GaRb₂F₅ (P4/mmm, #123) | DFT-PBEsol | theoretical minimum direct band gap: 5.761 eV
Li₄NI (P4/nmm, #129) | HSE06+D3 | theoretical minimum direct band gap: 1.314 eV
Sn₅SSe₂Te₂ (R3m, #160) | r2SCAN+SOC (remark: doubtful: the gap is so narrow that the bands may be crossed or inverted) | theoretical minimum direct band gap: 0.197 eV
La₂SrS₂H₄ (I4/mmm, #139), in the unit cell of SrAc₂S₂H₄ | M06-2X | theoretical minimum direct band gap: 5.218 eV
Cd2HgSe3 (Cc), -0.75% biaxial strain in the (001) plane | DFT-r2SCAN | theoretical minimum direct band gap: 0.441 eV
Al₂In₂N₃P (Cm, #8), under uniaxial strain of +1.5% in the [001] direction, other dimensions fixed | DFT-HSE06 | theoretical minimum direct band gap: 0.481 eV | energy difference ΔE with respect to the unstrained lattice: 2.366 meV per atom | σ (uniaxial, tension positive): 3.400 GPa
MgHg4Te5 (I-4m2) | DFT-r2SCAN (remark: doubtful: the gap is so narrow that the bands may be crossed or inverted) | theoretical minimum direct band gap: 0.079 eV
BeZnCd4Se6 (Cm) | GW (G0W0 from r2SCAN) | theoretical minimum direct band gap: 2.171 eV
Al₄InAs₂Sb₃ (Cm, #8), uniaxial strain ∥ [010]: -1% | DFT-r2SCAN | theoretical minimum direct band gap: 1.255 eV
Sn₂HfO₆ (P3̄1m, #162), uniaxial strain ∥ [0001]: +2.4% | N12 | theoretical minimum direct band gap: 3.214 eV
AlGa₃NAs₃ (Pmm2, #25) | DFT-HSE06 | theoretical minimum direct band gap: 0.803 eV
half-Heusler PtTiGe (F4̄3m, #216), at a pressure of 6 GPa | DFT-PBEsol | theoretical minimum direct band gap: 1.879 eV